* diamond (carbon), Y substitutional, charge +2, spin 3/2, about C3v symmetry, nucleus: C with 4 C at 1.51 to 1.57 Å and 1 Y at 2.39 Å, 1.51 Å from the atom with the most spin, mean of 3 alike: DD-PBE0 on HSE06 geometries (remark: the ground state is unsure) isotropic ¹³C hyperfine coupling a -4.09 MHz, axial ¹³C hyperfine coupling b (A∥ = a + 2b) 0.87 MHz, net spin on the atom (in its Voronoi cell) 0.010 electrons
* 4H-SiC in P63mc, F on C's site next to Sc on Si's site, 4H polytype, charge -1, spin 1/2, on the hexagonal site of Si and the quasi-cubic site of C, about Cs symmetry, nucleus: C with 4 Si at 1.88 to 1.89 Å, 6.36 Å from the atom with the most spin, mean of 2 alike: DFT-HSE06 isotropic ¹³C hyperfine coupling a 12.5 MHz, axial ¹³C hyperfine coupling b (A∥ = a + 2b) 0.88 MHz, net spin on the atom (in its Voronoi cell) 0.011 electrons, net s spin on the atom (in its PAW sphere) 0.002 electrons, net p spin on the atom (in its PAW sphere) 0.004 electrons